## surface reaction BBr<sub>3</sub>_ads → BBr<sub>2</sub>_ads + Br_ads on single-crystal W(110)
rev-vdW-DF2 results
remark: the saddle is mainly another motion than the bond's breaking
B-Br bond length in the transition state (breaking bond): 1.89 Å
magnitude of the imaginary frequency at the transition state in the rigid-slab approximation: 25 cm⁻¹
net atomic Bader charges summed over the adsorbate in the transition state: -0.09 e
change in forward activation energy on including zero-point energy: -0.01 eV

## MgF<sub>2</sub>(110), reaction Mg(CH3)2* → Mg vacancy + Mg(CH3)2(g) at a top Mg atom (originally bonded to 5 F), simulation cell with a 1.58 nm² cross-section parallel to the surface
r2SCAN+rVV10 results
remark: not checked against measurements
desorption energy of the etching product: 3.26 eV

## crystalline Si<sub>3</sub>Ge (P-4m2) with 7.5×10²⁰ cm⁻³ of In impurities at 6.25% Ge-site occupancy, ordered alloy, periodic dopants in charge state q = 0, undoped lattice parameters from r2SCAN, w/o SOC
LAK on r2SCAN geometries results
remark: not checked against measurements
VBM position above E<sub>F</sub> in the charged, jellium-compensated undoped cell with the same hole count: 0.278 eV

## SiHF on the Si/Ti-terminated C54 TiSi<sub>2</sub>(131) surface (a < b < c setting)
rev-vdW-DF2 results
remark: some starts fell apart, so it may be short-lived
shortest Si(adsorbate)–Si(surface) bond length: 2.34 Å
d<sub>min</sub>(Si–Ti), adsorbate Si to surface Ti: 2.63 Å
d<sub>min</sub>(H–Ti), adsorbate H to surface Ti: 1.91 Å
fluorine–silicon bond length in the adsorbate: 1.63 Å
silicon–hydrogen bond length in the adsorbate: 1.66 Å

## Cl-covered Ge(001)-2×1, reaction H2(g) + Cl* → H* + HCl(g) (exchange with a surface group; the two bonds swap partners) at a surface Ge atom, 2.56 nm² cell
transition-state theory on rev-vdW-DF2//r2SCAN+rVV10 results
remark: not checked against measurements
log10 r (r in s⁻¹ per free site), from the gas phase at 1 Torr and 300 °C: -10.1
log10 r (r in s⁻¹ per free site), from the gas phase at 1 Torr and 400 °C: -8.0
log10 r (r in s⁻¹ per free site), from the gas phase at 1 Torr and 500 °C: -6.4

## In/1H-MoSe<sub>2</sub> free-standing monolayer with a four-Se vacancy cluster made of two adjacent empty columns (one In atom), in its adsorbed configuration
r2SCAN+rVV10 results
remark: this method missed its lab check
magnitude of z relative to the sheet midplane: 3.15 Å

## monoclinic IGZO (space group P2/m), W<sub>In</sub>–v<sub>In</sub> center, Ga and Zn ordered in rows, charge +2, spin 1, on the In site with 6 O at a mean 2.19 Å and the In site with 6 O at a mean 2.19 Å, about C2 symmetry, nucleus: O with 2 Ga at 1.87 to 2.20 Å and 2 Zn at 1.97 Å, 2.94 Å from the atom with the most spin, mean of 2 alike
DD-PBE0 on HSE06 geometries results
remark: the sign means little, as η is near 1
nuclear quadrupole coupling constant of ¹⁷O: 2.52 MHz

## AlHMe2 adsorbed on Si(100)-(2×1), with one OH and one H on each dimer, and every OH on the same side of the row, coverage 0.85 per nm², intact
RPBE-D3//r2SCAN+rVV10 results
remark: not checked against measurements; counts from the monomer, though the vapour can be largely dimers
adsorption energy (negative if bound): -1.17 eV